r2SCAN gives Zr2Tl3LiS6 (C2/m, #12) a distance between the nearest zirconium and sulfur atoms of 2.57 Å, a distance between the nearest lithium and sulfur atoms of 2.68 Å and a distance between the nearest thallium and sulfur atoms of 3.12 Å.

r2SCAN predicts that Au4RhCa5 (P4/mmm, #123) has a distance between the nearest calcium and rhodium atoms of 2.99 Å and a distance between the nearest calcium and gold atoms of 3.11 Å.

r2SCAN gives CuNiLa2 (Amm2, #38) a distance between the nearest nickel and copper atoms of 2.65 Å, a distance between the nearest lanthanum and nickel atoms of 2.88 Å and a distance between the nearest lanthanum and copper atoms of 2.96 Å.

r2SCAN gives Mo3NaRbO10 (Pnma, #62) a distance between the nearest molybdenum and oxygen atoms of 1.70 Å, a distance between the nearest sodium and oxygen atoms of 2.33 Å and a distance between the nearest rubidium and oxygen atoms of 2.89 Å.

r2SCAN+rVV10 gives C14H13Cl2NO4 (P-1, #2) a distance between the nearest carbon and chlorine atoms of 1.74 Å.

r2SCAN gives Zn4Sr3Ge4 (Immm, #71) a d_NN(Ge–Ge) of 2.52 Å, a distance between the nearest zinc and germanium atoms of 2.56 Å, a distance between the nearest strontium and germanium atoms of 3.19 Å and a distance between the nearest strontium and zinc atoms of 3.21 Å.

r2SCAN+rVV10 predicts that C17H14O8 (P-1) has a distance between the nearest hydrogen and oxygen atoms of 0.99 Å, a distance between the nearest carbon and hydrogen atoms of 1.08 Å, a distance between the nearest carbon and oxygen atoms of 1.21 Å and a d_NN(C–C) of 1.34 Å.

r2SCAN gives Fe2TiAl (P4/mmm) a distance between the nearest iron and aluminum atoms of 2.54 Å and a distance between the nearest iron and titanium atoms of 2.62 Å.

r2SCAN gives Ag8BaS5 (P2_1/m, #11) a distance between the nearest silver and sulfur atoms of 2.43 Å and a distance between the nearest barium and sulfur atoms of 3.16 Å.

r2SCAN gives FeTaTi3 (C2/m, #12) a distance between the nearest titanium and iron atoms of 2.50 Å and a distance between the nearest titanium and tantalum atoms of 2.82 Å.

r2SCAN gives Ni4V5P4 (I4/m, #87) a distance between the nearest nickel and phosphorus atoms of 2.16 Å and a distance between the nearest vanadium and phosphorus atoms of 2.40 Å.

r2SCAN predicts that BaAgPdF6 (P1) has a distance between the nearest palladium and fluorine atoms of 1.96 Å, a distance between the nearest silver and fluorine atoms of 2.44 Å and a distance between the nearest barium and fluorine atoms of 2.64 Å.

r2SCAN gives Zn2Pd2Ca (I4/mmm, #139) a distance between the nearest palladium and zinc atoms of 2.48 Å and a distance between the nearest calcium and zinc atoms of 3.15 Å.

r2SCAN gives Co3ScAs2 (C2/m, #12) a distance between the nearest cobalt and arsenic atoms of 2.22 Å, a distance between the nearest scandium and arsenic atoms of 2.80 Å and a distance between the nearest scandium and cobalt atoms of 2.83 Å.

r2SCAN gives PdGeTe (Pca21) a distance between the nearest palladium and germanium atoms of 2.52 Å and a distance between the nearest germanium and tellurium atoms of 2.69 Å.

r2SCAN gives Al6PtPd5 (Immm, #71) a distance between the nearest palladium and aluminum atoms of 2.63 Å and a distance between the nearest platinum and aluminum atoms of 2.64 Å.

r2SCAN predicts that Al3CuNi2Hf3 (P-62m, #189) has a distance between the nearest copper and aluminum atoms of 2.46 Å, a distance between the nearest nickel and aluminum atoms of 2.58 Å and a distance between the nearest hafnium and nickel atoms of 2.71 Å.

r2SCAN gives RhNaKO3 (C2/m, #12) a distance between the nearest rhodium and oxygen atoms of 2.02 Å, a distance between the nearest sodium and oxygen atoms of 2.28 Å and a distance between the nearest potassium and oxygen atoms of 2.52 Å.

r2SCAN gives Sr2MgPd2 (Fdd2) a distance between the nearest magnesium and palladium atoms of 2.66 Å and a distance between the nearest strontium and palladium atoms of 3.20 Å.

r2SCAN+U+rVV10 gives Mn2Na2Cl7 (C2/m, #12) a distance between the nearest manganese and chlorine atoms of 2.31 Å and a distance between the nearest sodium and chlorine atoms of 2.71 Å.

r2SCAN predicts that Ga5In2Mg5 (C2/m, #12) has a d_NN(Ga–Ga) of 2.69 Å, a distance between the nearest magnesium and gallium atoms of 2.90 Å and a distance between the nearest magnesium and indium atoms of 2.96 Å.

r2SCAN gives Ir3Te4Se2 (C2/m, #12) a distance between the nearest iridium and selenium atoms of 2.54 Å and a distance between the nearest iridium and tellurium atoms of 2.59 Å.

r2SCAN predicts that In2Ba7P2 (Cmmm, #65) has a d_NN(In–In) of 2.87 Å and a distance between the nearest barium and phosphorus atoms of 3.17 Å.

r2SCAN gives Pt7Fe3 (C2/m, #12) a distance between the nearest iron and platinum atoms of 2.59 Å.